DFT-LDA run on ScAlIn2O6 (Cm) finished: E_form = -2.58 eV per atom
PET-OMat-S (machine-learned potential) run on Ga3P2As (Cm) finished: E_form = -0.38 eV per atom
PBE+D3(BJ) run on PdNb2S6 (C2/m), sheet, 1 layer finished: E_form = -0.83 eV per atom
PBE+D3(BJ) run on MgZn2O3 (P3m1) (remark: doubtful: it includes the strain energy of another functional's geometry) finished: E_form = -1.82 eV per atom
PET-OMAD-S (machine-learned potential) run on AuCd-type MoIr finished: E_form = -0.33 eV per atom
PET-MAD-S 1.6 (machine-learned potential) run on PbCl2-type barium dichloride finished: E_form = -2.97 eV per atom [observed: formation enthalpy -862.7 kJ/mol, or -2.98 eV/atom (298 K)]
DFT (PBEsol) run on YGaAl2O6 (R3) finished: E_form = -2.87 eV per atom
r2SCAN+SOC run on LaBiPb2 (P4/mmm) (remark: doubtful: it includes the strain energy of another functional's geometry) finished: E_form = -0.60 eV per atom
SevenNet-0 (machine-learned potential) run on B2 cobalt monoaluminide finished: E_form = -0.64 eV per atom [observed: formation enthalpy -110 kJ/mol]
DFT (PBE) run on CoNiSi4 (R-3m) finished: E_form = -0.44 eV per atom
PBEsol+D3 run on GeSiO4 (Cmmm) (remark: doubtful: it includes the strain energy of another functional's geometry) finished: E_form = -2.30 eV per atom
PET-OMat-S (machine-learned potential) run on Fe5Rh2Pd3 (P4/mmm) finished: E_form = -0.04 eV per atom
PBE+D3(BJ) run on Nb4S3Se2Te3 (Pm) finished: E_form = -0.82 eV per atom
PET-OMat-S (machine-learned potential) run on In3Ga2P3As2 (R3m) finished: E_form = -0.26 eV per atom
PBEsol+D3(BJ) run on ordered GaSe0.5S0.5 (P-6m2) (remark: doubtful: it includes the strain energy of another functional's geometry) finished: E_form = -0.60 eV per atom
r2SCAN+SOC run on ZrTiTeSe3, sheet (remark: doubtful: it includes the strain energy of another functional's geometry) finished: E_form = -1.28 eV per atom
DFT (PBE) run on GaAlNP (P3m1) (remark: doubtful: it includes the strain energy of another functional's geometry) finished: E_form = -0.39 eV per atom
DFT (PBEsol) run on PtPdSi (F-43m) (remark: doubtful: it includes the strain energy of another functional's geometry) finished: E_form = -0.72 eV per atom
MACE-MPA-0 (machine-learned potential) run on Nb5VN6 (P-6) finished: E_form = -0.90 eV per atom
DFT (PBEsol) run on ZnSiCS (R3m) finished: E_form = -0.19 eV per atom
DFT (PBEsol) run on InAl4GaN6 (Cm) finished: E_form = -1.04 eV per atom
RPBE run on tripotassium phosphide (K3P) (P6_3/mmc) (remark: doubtful: it includes the strain energy of another functional's geometry) finished: E_form = -0.13 eV per atom
DFT (PBEsol) run on AlGa3PAs2Sb (Cm) finished: E_form = -0.29 eV per atom
PET-OMAD-S (machine-learned potential) run on Nb3C2N (P6322) finished: E_form = -0.85 eV per atom